| compound | symmetry | theory | remark | formation energy from the elements [eV atom⁻¹] | experiment |
|---|---|---|---|---|---|
| ZrNb3O8 | Pmmm | DFT-PBEsol | - | -2.81 | - |
| K4ZnAs2 | C2221 | PET-OMat-S (machine-learned potential) | - | -0.44 | - |
| GeSn$_{5}$N$_{8}$ | I$\bar{4}$, #82 | PET-MAD-S 1.6 (machine-learned potential) | - | 0.17 | - |
| alpha-MoSi2 | I4/mmm | MACE-MPA-0 (machine-learned potential) | - | -0.51 | formation enthalpy -31.48 kcal/mol, or -0.455 eV/atom (298 K) |
| TlCu$_{2}$S$_{2}$ | I4/mmm, #139 | DFT (LDA) | - | -0.34 | - |
| In4Se3S | Pm | PBE+D3(BJ) | - | -0.51 | - |
| SnZnO$_{2}$ | P4mm, #99 | DFT (LDA) | - | -1.50 | - |
| Mn4Hg3Pd | Im-3m | DFT (LDA) | - | 0.37 | - |
| Al$_{7}$Co$_{4}$Ir | Pmmm, #47 | SevenNet-l3i5 (machine-learned potential) | - | -0.42 | - |
| Hf2Zr3N5 | I4/mmm | MACE-MPA-0 (machine-learned potential) | - | -1.77 | - |
| ZrSe | P6$_{3}$/mmc, #194 | DFT-PBEsol | - | -1.41 | - |
| HfZrTi2O8 | Cmm2 | DFT-PBE | - | -3.24 | - |
| SiPb | I-4m2 | PET-OMat-S (machine-learned potential) | - | 0.57 | - |
| AlAgPdTi | F$\bar{4}$3m, #216 | DFT-PBEsol | - | -0.34 | - |
| tetragonal GeBiSbTe4 | I-4m2, tetragonal | DFT-PBE | - | -0.03 | - |
| TiZrBa$_{2}$O$_{6}$ | I4/mmm, #139 | DFT-PBEsol | - | -3.34 | - |
| Al3AsSb2 | Cc | PET-OMat-S (machine-learned potential) | - | -0.24 | - |
| AlVScC | P$\bar{6}$m2, #187 | PET-OMat-S (machine-learned potential) | - | -0.47 | - |
| Ni$_{6}$Co$_{3}$FeMn$_{2}$ | Pmm2, #25 | DFT-PBE | - | -0.05 | - |
| tantalum(IV) carbide (TaC) | F$\bar{4}$3m, #216 | r²SCAN+rVV10 | - | -0.22 | TaC (Fm-3m): formation enthalpy -34 kcal/mol (298 K) |
| TiMgH$_{3}$ | Cmcm, #63 | DFT-PBEsol | - | -0.25 | - |
| Sn$_{2}$K$_{2}$CS | P3m1, #156 | DFT-PBEsol | doubtful: it includes the strain energy of another functional's geometry | 0.11 | - |
| vacancy-ordered double perovskite cesium hexachlorotungstate(IV) | Fm$\bar{3}$m, #225 | MACE-MPA-0 (machine-learned potential) | - | -1.56 | formation enthalpy -1.665 eV/atom (298 K, combustion calorimetry) |
| VTaSe$_{5}$ | I4mm, #107 | DFT-PBEsol | - | -0.17 | - |